Computed values

According to r2SCAN+rVV10, the reaction Ca-O + HF → Ca-F + H-O of one molecule with one Ca-O bond in amorphous-phase CaMgSi2O6 (at one 2.36 Å bond picked as typical, with the attacked Ca bonded to 6 O, and the leaving O to 1 Si, 1 Mg and 1 Ca at angles of 104° and 129° to the bond, before the molecule comes) (remark: a learned potential made the glass) has a net Bader charge of the calcium atom under attack of 1.66 e and a Bader charge of the leaving oxygen of -1.61 e.